Simulation summary

r²SCAN+rVV10 run on SiCl₄ on clean ZrN(100), coverage 0.73 × 10¹⁴ cm⁻², molecular state (remark: partly dissociated, with a bond stretched by over 18%; at best metastable, as a reacted form is lower in r2SCAN+rVV10) finished: shortest adsorbate–surface Si–Zr distance = 3.10 Å, shortest adsorbate–surface Cl–Zr distance = 2.60 Å, largest change in d(Si–Cl) from the free to the adsorbed molecule = 0.542 Å